According to PET-OMat-S (machine-learned potential), tetragonal MgGa2Al2 in I4/mmm, #139 has an elastic tensor component C44 of 11.91 GPa, a Hill-averaged Poisson ratio of 0.383, a polycrystalline longitudinal sound velocity of 4.503 km/s, a transverse wave speed cT in a polycrystalline solid of 1.963 km/s and a Debye temperature (elastic) of 246.1 K. At the SOGGA level, the neutral point defect V_{Hf} (site 3 of 3) in triclinic Hf5Ga2C3 in P-1, #2 (30 atoms/cell) shows a DOS within ~0.4 eV of EF of 0.308 states/eV per atom. According to hybrid DFT (HSE06), the point defect Br_{C} (4-fold site) in rhombohedral Al6C3N2 in R-3m, #166 (on 1 of 9 sublattice sites) has an energy of substitution of 3.37 eV. According to DFT-LDA, a sheet of orthorhombic ordered ZrS1.5Se0.5 in Pmn21, #31 (2L) (remark: doubtful) has a CBM depth below vacuum of 5.59 eV.